First-principles data

Compound  Method  Remark  Result
oxygen vacancy in amorphous Ga–Zn–O (Ga:Zn = 5:1)  r²SCAN  a learned potential made the glass; not checked against measurements; the RPA puts such levels lower in energy  SD over samples of the (+2/0) charge-transition level between the most stable sites of each charge 0.12 eV
amorphous indium hafnium zinc oxide (In:Hf:Zn = 3:1:2 in atomic ratio) with interstitial hydrogen  HSE06  a learned potential made the glass; not checked against measurements; the RPA puts such levels lower in energy; some of its traps are shallow in r2SCAN, and may ionise in a larger cell  SD over samples of the (+1/-1) charge-transition level between the most stable sites of each charge 0.20 eV